r2SCAN gives NiPt2 [Pnma] an electrons per atom (filled shells, Ni 3d) of 8.6, a band centre from the Fermi level (filled shells, Ni 3d) of -2.41 eV, an electrons per atom (filled shells, Pt 5d) of 9.0 and a band centre from the Fermi level (filled shells, Pt 5d) of -3.60 eV.
r2SCAN gives KHCO2 [No. 63] an electrons per atom (filled shells, O 2p) of 4.8 and a band centre from the valence band top (filled shells, O 2p) of -2.48 eV.
r2SCAN+rVV10 predicts that Br12OsSe2 [No. 12] has an electrons per atom (filled shells, Os 5d) of 6.3, a band centre from the valence band top (filled shells, Os 5d) of -3.24 eV, an electrons per atom (filled shells, Se 4p) of 3.2, an electrons per atom (filled shells, Br 4p) of 5.2 and a band centre from the valence band top (filled shells, Br 4p) of -2.74 eV.
r2SCAN+U gives CaLaCrTiO6 [Pc] an electrons per atom (filled shells, Ti 3d) of 1.9, a band centre from the valence band top (filled shells, Ti 3d) of -4.07 eV, an electrons per atom (filled shells, O 2p) of 5.0 and a band centre from the valence band top (filled shells, O 2p) of -3.11 eV.
r2SCAN gives Ag2TiSnS4 [Pmn21] an electrons per atom (filled shells, Sn 5p) of 1.6, an electrons per atom (filled shells, S 3p) of 4.8 and a band centre from the valence band top (filled shells, S 3p) of -2.91 eV.
r2SCAN gives Nb3Sn2Ta3 [No. 25] an electrons per atom (filled shells, Sn 5p) of 2.9 and a band centre from the Fermi level (filled shells, Sn 5p) of -3.37 eV.
r2SCAN gives Ga4La3Pt2 [No. 12] an electrons per atom (filled shells, Ga 4s) of 1.1, a band centre from the Fermi level (filled shells, Ga 4s) of -6.25 eV, an electrons per atom (filled shells, Ga 4p) of 2.1 and a band centre from the Fermi level (filled shells, Ga 4p) of -2.24 eV.
r2SCAN predicts that AlBa4Cu3 [No. 25] has an electrons per atom (filled shells, Ba 5p) of 6.0, a band centre from the Fermi level (filled shells, Ba 5p) of -14.26 eV, an electrons per atom (filled shells, Cu 3d) of 9.8, a band centre from the Fermi level (filled shells, Cu 3d) of -2.81 eV, an electrons per atom (filled shells, Al 3p) of 3.3 and a band centre from the Fermi level (filled shells, Al 3p) of -1.23 eV.
r2SCAN predicts that MgPdScSn [No. 216] has an electrons per atom (filled shells, Sn 5p) of 3.6 and a band centre from the Fermi level (filled shells, Sn 5p) of -3.16 eV.
r2SCAN gives Ba3IrO9Tb2 [No. 164] an electrons per atom (filled shells, O 2p) of 5.0 and a band centre from the valence band top (filled shells, O 2p) of -2.00 eV.
r2SCAN+rVV10 predicts that F13KSb4 [No. 87] has an electrons per atom (filled shells, K 3p) of 6.0, a band centre from the valence band top (filled shells, K 3p) of -9.84 eV, an electrons per atom (filled shells, Sb 5s) of 1.7, a band centre from the valence band top (filled shells, Sb 5s) of -4.69 eV, an electrons per atom (filled shells, Sb 5p) of 1.2 and a band centre from the valence band top (filled shells, Sb 5p) of -3.26 eV.
r2SCAN predicts that AgPbY [No. 189] has an electrons per atom (filled shells, Pb 6p) of 3.3 and a band centre from the Fermi level (filled shells, Pb 6p) of -2.52 eV.
r2SCAN predicts that CuGe2LaMg [No. 119] has an electrons per atom (filled shells, Ge 4s) of 1.4, a band centre from the Fermi level (filled shells, Ge 4s) of -9.10 eV, an electrons per atom (filled shells, Ge 4p) of 3.4 and a band centre from the Fermi level (filled shells, Ge 4p) of -3.07 eV.
r2SCAN+rVV10 gives CaLa2Te6Y3 [No. 12] an electrons per atom (filled shells, La 5d) of 2.3, an electrons per atom (filled shells, La 4f) of 0.2, a band centre from the Fermi level (filled shells, La 4f) of -1.98 eV, an electrons per atom (filled shells, Y 4d) of 2.2, an electrons per atom (filled shells, Te 5s) of 1.6 and a band centre from the Fermi level (filled shells, Te 5s) of -12.61 eV.
r2SCAN gives CaFeCoB2 [I-4m2] an electrons per atom (filled shells, Fe 3d) of 6.9, a band centre from the Fermi level (filled shells, Fe 3d) of -2.23 eV, an electrons per atom (filled shells, Co 3d) of 7.9, a band centre from the Fermi level (filled shells, Co 3d) of -2.34 eV, an electrons per atom (filled shells, B 2p) of 2.7 and a band centre from the Fermi level (filled shells, B 2p) of -3.26 eV.
r2SCAN+rVV10 gives Bi2Ca6NS [No. 225] an electrons per atom (filled shells, S 3p) of 5.4 and a band centre from the Fermi level (filled shells, S 3p) of -5.70 eV.